First-principles data

Compound & Space group & Case & Theory & Remark & Result \\
\hline
cubic IrAl & Pm-3m & vacancy-mediated zirconium diffusion, on Al's site, paired with a vacancy of Al & PBEsol on r2SCAN geometries & not checked against measurements; activation energies built on it missed their lab check & migration barrier in all three dimensions 3.14 eV; maximum saddle-point energy of the dopant-moving jumps, with the lowest dopant–vacancy pair as zero 3.14 eV \\
SiO2/4H-SiC (polar faces, model 4) & - & added F atom (bonded to 1 H at 0.94 Å; 1.7 Å into the amorphous SiO2 from the interface at the Si face (0001) of 4H-SiC) at a regular C-C bond with added F (charge +1; 0.2 Å into the 4H-SiC from the interface at the Si face (0001) of 4H-SiC) in a stack & HSE06 ΔSCF & atoms' shifts narrowly missed their lab check; one small model of the interface; the passivant doesn't stay bonded at the defect; a bond of the stack has broken; the named bond stays whole, and another breaks & F 1s core-electron binding energy (CEBE) from the 4H-SiC VBM, with one-line calibration to experiment 684.77 eV \\
gaseous PH2(NHtBu) & - & name: (tert-butylamino)phosphine & G0W0@ωB97X-D3(BJ)//ωB97X-D3(BJ) & - & vertical ionization energy from occupied level 1 (counted from the HOMO, degenerate levels as one) 9.2 eV; vertical ionization energy from occupied level 2 (counted from the HOMO, degenerate levels as one) 9.5 eV; vertical ionization energy from occupied level 3 (counted from the HOMO, degenerate levels as one) 11.9 eV; vertical ionization energy from occupied level 4 (counted from the HOMO, degenerate levels as one) 12.3 eV; vertical ionization energy from occupied level 5 (counted from the HOMO, degenerate levels as one) 13.1 eV; vertical ionization energy from occupied level 6 (counted from the HOMO, degenerate levels as one) 13.3 eV \\
amorphous indium zinc oxide with an atomic In:Zn ratio of 1:3 & - & O atom (bonded to 1 In and 2 Zn; 2.84 Å from the defect) at interstitial H (charge -1; as H on metal; nearest metals Zn at 1.6 Å, Zn at 2.4 Å, Zn at 2.4 Å, Zn at 2.7 Å and Zn at 3.2 Å) & LAK on r2SCAN geometries & such values missed their lab check; a learned potential made the glass; usually not the lowest form at this charge; includes a lasting rearrangement of the glass & ¹⁷O quadrupolar coupling constant C_Q 4.05 MHz \\
SiH3N(CH3)2* → N(CH3)2* + SiH3* on the Ni/Si-terminated NiSi(010) surface (b < a < c) & - & - & rev-vdW-DF2 & not checked against measurements; a pose with a barely broken bond is lower & reaction energy relative to isolated adsorbed species, without coadsorbate interactions -0.11 eV \\
fluorinated m-HfO2(-111) at a coverage of 18.3 F atoms nm⁻² & - & C atom (bonded to N and 3 C; one of 2 alike) of intact adsorbed SiH2(NHtBu)2, coverage 0.76 per nm² & PBEsol ΔSCF on r2SCAN+rVV10 geometries & not checked against measurements; the surface is metastable, as it has a lower form; a bond of the surface opens & core-level C 1s binding-energy shift (relative to C bonded to N and 3 C in gaseous SiH2(NHtBu)2) -0.01 eV \\
ZnF2 bulk & P42/mnm & etch reaction ZnF2(s) + 2 CF3COOH(g) → Zn(CF3COO)2(g) + 2 HF(g) & HSE06-D3(BJ)//r2SCAN+rVV10 & only r2SCAN+rVV10 has a lab check's verdict & ΔE_overall per atom removed 2.10 eV \\
the reaction SiHBr2* → SiBr2* + H* on Sc/Si-terminated ScSi(010) (axes c < a < b) & - & - & rev-vdW-DF2 & not checked against measurements; an adsorbate has partly split & reaction energy relative to isolated adsorbed species, without coadsorbate interactions -0.34 eV \\
cubic Cu & Fm-3m & cleavage along a (111) plane doped with Ag at Cu sites, 9.04 Ag per nm² or 1 per 2 primitive cells of the plane, neutral cell, cut between atomic planes 2.06 Å apart, with Ag on the relaxed surface after cleaving & DFT (r2SCAN) & - & Ag Bader charge -0.08 e; nearest-neighbor Ag-Ag distance 2.527 Å; signed perpendicular distance Δz of Ag above the outermost atom of the host 0.41 Å \\
Si(SiH3)(OH)2-SiH3 + ClO⁻ reaction in water (Si–Si bond oxidation, silicon cluster model) & - & 3 further explicit waters, etchant at 1 mol/L, one-step oxidation & ωB97M-V/SMD//B3LYP-D4 & this method missed its lab check; the change with temperature is unreliable; only the oxidant's O transfer was searched, and its Cl transfer may be much faster & ΔG‡ at 80 °C (maximum rise in G from the reactants or any prior minimum) 50.7 kJ mol⁻¹; lg(k/s⁻¹) per bond from Eyring theory at 80 °C and c(etchant) = 1 mol/L 5.4 \\
adsorbed Al monomer on Au(111) stretched biaxially by 1.5% & - & - & r2SCAN+rVV10 & the adatom is metastable, as it's lower once it enters or rearranges the surface & place-exchange energy with a surface atom -0.424 eV \\
formation of SiH2I* and I* from SiH2I2* on the Co/Si-terminated CoSi(100) slab with Co preadsorbed at an areal density of 20.5 nm⁻² & - & 1.17 nm² cell & harmonic transition-state theory on optB88-vdW//rev-vdW-DF2 & the same calculation in rev-vdW-DF2 missed its lab check on clean surfaces' barriers; further bonds break past the saddle & log10 of the reactive sticking coefficient at 300 °C 0.0 \\
bare C54-phase TiSi2(001) & - & Ti atom (in C6H18N3Ti; bonded to 3 N and H, and to 2 Si of the surface) of reacted TiCp(NMe2)3 (split into C6H18N3Ti (on Si and Ti) and C5H5 (on Ti)), coverage 0.64 per nm² & r2SCAN ΔSCF on r2SCAN+rVV10 geometries & its lab check passed, but had no case like this; the thin slab distorts; the surface is metastable, as it has a lower form; its calibration, in a metal, may not carry over; other products may be lower; less sure for a transition metal in a compound & binding energy of the Ti 2p3/2 photoemission line (zero at the Fermi level, calibrated using one measured line) 454.50 eV \\
am-Al2O3 with a surface OH concentration of 7.2 per nm² & - & C atom (in a molecule with no bond to the surface; bonded to 3 H and C; one of 2 alike) of intact adsorbed tricarbonyl(2,3-dimethylbutadiene)ruthenium, coverage 0.90 per nm² & HSE06 ΔSCF on r2SCAN+rVV10 geometries & not checked against measurements; one small patch, and a learned potential made the glass; the surface is metastable, as it has a lower form & core-level C 1s binding-energy shift (relative to C bonded to 3 H and C in gaseous Ru(dmbd)(CO)3) -0.56 eV \\
4H-SiC & - & vacancy–oxygen defect pair (v_{Si}–O_{i}), on the hexagonal site of Si, net spin 0 μB at charge 0 and 1 μB at charge -1 & HISS & the same atoms are lower as another defect; the spin is unsure; may be a broken-symmetry spin state; such values missed their lab check & E(q = 0, R_eq of q = -1) − E(q = 0, R_eq of q = 0) 0.65 eV; Huang–Rhys factor S for relaxation in charge state 0 from the geometry of charge state -1 13; accepting-mode phonon energy ħΩ for charge state 0, along the 0/-1 configuration coordinate 45 meV; E(q = -1, R_eq of q = 0) − E(q = -1, R_eq of q = -1) 0.55 eV; Huang–Rhys factor S for relaxation in charge state -1 from the geometry of charge state 0 12; accepting-mode phonon energy ħΩ for charge state -1, along the 0/-1 configuration coordinate 43 meV \\
CH3CH(CH3)OH adsorbed on Mo(110) already carrying 3.6 PF3 adsorbates per square nanometre & - & 1.12 nm² cell & optB88-vdW//rev-vdW-DF2 & the same calculation in rev-vdW-DF2 missed its lab check on clean surfaces & ΔE_ads (negative for stable adsorption) -1.54 eV; adsorption energy difference from the bare surface (positive if weaker) -0.46 eV \\
second intermediate in the aqueous cleavage of the Si-N bond of Si(NH2)2(OH)-NH2 (a cluster model of silicon nitride) by two HF & - & 3 further explicit waters, etchant at 1 mol/L, its parts already together, associative path; at this point: adduct & ωB97M-V/SMD//B3LYP-D4 & - & Si-N WBO (bond to leaving group) 0.45; IAO atomic charge at the Si centre 1.84 e; net atomic charge of the leaving N from IAO population analysis -0.76 e; Wiberg bond order of the new Si–F bond 0.56 \\
paratellurite (TeO2) & - & potassium at the tellurium position & DD-RSH-CAM & the host's gap may be too wide & (+1/-1) level relative to the valence band maximum 1.61 eV; (+1/-1) level's depth below the conduction band minimum 3.36 eV; (-1/-3) level relative to the valence band maximum 1.95 eV; (-1/-3) level's depth below the conduction band minimum 3.02 eV \\
clean W(110) surface & - & C atom (in C5H5Co; bonded to H, 2 C and Co; one of 5 alike) of the adsorbed product of the step CoCp2 → Co(C5H5)* + C5H5*, coverage 0.88 per nm² & r2SCAN+rVV10 & the product may have lower forms & bond distance R(C–H) 1.08 Å; shortest C-C bond distance 1.42 Å; max. C-C bond distance 1.43 Å; bond distance R(C–Co) 2.10 Å; height along the surface normal, measured from the adsorbate-free slab's topmost heavy atom 3.5 Å \\
the gas-phase protolysis Si(CH3)4 + CH3OH → Si(CH3)3(OCH3) + CH4 & - & - & ωB97X-D3(BJ) & - & activation entropy at 298 K and 1 bar relative to the separated reactants on the singlet surface -145.2 J/(mol K); zero-point vibrational energy contribution to the enthalpy of activation from separated reactants along the singlet path -3.6 kJ mol⁻¹ \\
Si–N bond-breaking step in wet etching of silicon nitride by aqueous H3PO4 (Si(OH)-NH at one corner of a Si4(NH)6 cage cluster, H at the others) & - & 3 further explicit waters, etchant at 1 mol/L, associative path & ωB97M-V/SMD//B3LYP-D4 & this method missed its lab check & Gibbs free energy at 25 °C of adduct intermediate Int1 referenced to the infinitely separated reactants -25.7 kJ mol⁻¹; ΔG of the second intermediate vs. separated reactants (adduct, 25 °C) -29.9 kJ mol⁻¹; ΔG(separated reactants → TS2) at 25 °C (H transfer) -27.4 kJ mol⁻¹; ΔG(separated reactants → adduct IM3) at 25 °C -34.6 kJ mol⁻¹ \\
Ca-Ti co-doped h-BN-like AlN (16.7% Ca, 16.7% Ti of cation sites), constrained to be planar & - & clamped to the wurtzite phase's (0001) plane at -3% biaxial strain, one quasi-random Al32Ca8Ti8N48 cell & r2SCAN+rVV10 & - & mean q_B(Al) 2.47 e; mean q_B(Ca) 1.41 e; mean q_B(Ti) 2.03 e; mean q_B(N) -2.22 e \\
alpha-quartz SiO2 & P3221 & gallium–tin defect pair (Ga_{Si}–Sn_{Si}), charge 0, spin 1/2, about C1 symmetry, nucleus: Si with 4 O at 1.59 to 1.62 Å, 3.34 Å from the atom with the most spin & r2SCAN on HSE06 geometries & the isotropic part lacks core polarization & ²⁹Si isotropic hf coupling (A_xx + A_yy + A_zz)/3 1.72 MHz; anisotropic ²⁹Si hyperfine constant b (A∥ = a + 2b) -0.37 MHz \\
amorphous phase of In-Ga-Zn-O with 4:1:1 cation stoichiometry & - & In atom (bonded to 6 O; 3.26 Å from the defect) at interstitial H (charge -1; as a hydroxyl; nearest metals Zn at 2.4 Å, In at 2.6 Å, In at 2.7 Å, In at 3.0 Å and In at 3.3 Å) & DFT (r2SCAN) & not checked against measurements; a learned potential made the glass; metals trap two of the electrons, and in HSE06 such forms are almost never as stable as charge +1; includes a lasting rearrangement of the glass; without the cell's charged background, about 0.2 eV higher per unit of positive charge; with the core hole its sign may differ & In 1s binding energy shift without final-state effects, relative to the In average in the defect-free film -0.31 eV; initial-state ΔBE(In 1s) vs. the same atom without the defect 0.07 eV \\
tetragonal TiAl3 & I4/mmm & vacancy-mediated potassium diffusion, on Al's site, paired with a vacancy of Al & DFT (r2SCAN) & - & magnetic moment of K at the transition state 0 μ_B; saddle-point relaxation volume 17.2 Å3; d_min(K-Ti) at the TS 2.82 Å; d_min(K-Al) at the TS 2.82 Å \\
InGaAs2 & - & recoiling As atom, CuAu-ordered zinc blende structure, bonded to 2 Ga and 2 In, 144-atom cell at 0 K, kicked about 3° off [1-1-1], 66° from pointing at a bonded neighbour, on a line that passes 2.3 Å from the As atom 3.7 Å ahead, one trajectory after a recoil of 10.9 eV & r2SCAN molecular dynamics & - & potential energy relative to the perfect crystal at 7.28 fs 0.52 eV; potential energy relative to the perfect crystal at 9.45 fs 0.78 eV; potential energy relative to the perfect crystal at 13.89 fs 1.33 eV; potential energy relative to the perfect crystal at 18.46 fs 1.81 eV; potential energy relative to the perfect crystal at 27.96 fs 2.55 eV; potential energy relative to the perfect crystal at 40.54 fs 3.79 eV \\
Si2H6 on Si-terminated NbSi2(10-12) with 7.8 preadsorbed CH3 per nm² & - & 1.53 nm² cell & r2SCAN+rVV10//rev-vdW-DF2 & the same calculation in rev-vdW-DF2 missed its lab check on clean surfaces; the surface itself rearranges; an adsorbed state may be short-lived; it may split as it lands; may include a further rebuilding of the surface & ΔE_ads (negative for stable adsorption) -0.27 eV \\
short-circuited W(110)/wurtzite Al0.67Sc0.33N(0001)/W(110) capacitor & - & 8 cation planes thick, ordered alloy with zigzag chains of the rarer cation, bcc W strained to fit the film, abrupt single-domain model, with 1/3 N removed for each outermost cation at its top interface, polarized toward the top interface & r2SCAN+rVV10 & not checked against measurements & through-thickness electric field in the film (positive along P, negative against it) 0.9 MV/cm \\
rutile TiO2 & P42/mnm & osmium at the titanium position, charge +1, spin 3/2, about D2h symmetry, nucleus: Ti with 6 O at 1.89 to 2.01 Å, 3.02 Å from the atom with the most spin, mean of 2 alike & r2SCAN on HSE06 geometries & - & Voronoi atomic spin population ρ 0.012 electrons \\
porous organosilicate glass (SiCOH) with two methyl groups to three Si (modelled as Si27C18O45H54) & - & reaction Si-CH3 + H2S → Si-SH + CH4 of one molecule with one Si-CH3 bond, at one 1.84 Å bond picked as typical, with the attacked Si bonded to O at 1.62, O at 1.62, O at 1.64 and C at 1.84 Å, and the leaving C to H at 1.09, H at 1.09, H at 1.10 and Si at 1.84 Å at angles of 111°, 111° and 111° to the bond & r2SCAN on r2SCAN+rVV10 geometries & barely checked against measurements; the glass is a bond-switching model; probably about 0.2 eV too low, to judge by coupled cluster on molecules & ΔE‡ (relative to the separated gas molecule and glass) 2.44 eV; ΔE‡ relative to the molecule's lowest minimum beside the bond 2.58 eV \\
aqueous-phase [Ce(C2H6O7P2)(H2O)7]2+ & - & tricapped trigonal prismatic, singlet, ligand bound by 2 phosphoryl O, protonated at alcohol O and phosphoryl O ×2; ligand, in any protonation state: 1-hydroxyethane-1,1-diphosphonate & B3LYP-D4/C-PCM with 12 explicit outer waters & - & average Ce–O bond distance for coordinated phosphoryl groups 2.209 Å; ⟨r(Ce–OH2)⟩ 2.541 Å; number of solute–outer water hydrogen bonds with the solute as donor 13; number of H-bonds accepted from outer-shell waters 6 \\
missing oxygen atom near the interface of o-HfO2(100) on a-SiO2 & - & 5.8 Å into the orthorhombic HfO2 from interface 1, total charge 0, reaction: among the atoms of the O vacancy + H2, a step that breaks Hf-H and forms Hf-H and Hf-H & r2SCAN+rVV10 & one path at one site in one model; the start was held apart, and is no minimum; not checked against measurements & initial-state energy relative to the isolated neutral site and gas-phase H2 -0.56 eV \\